threefold vacancy beside Sr in HfO2 at Δμ(O) = −3 eV | r2SCAN (Freysoldt) | trap depth Et for the first electron: 1.34 eV | effective correlation energy U_eff: 0.996 eV | BE: 1.87 eV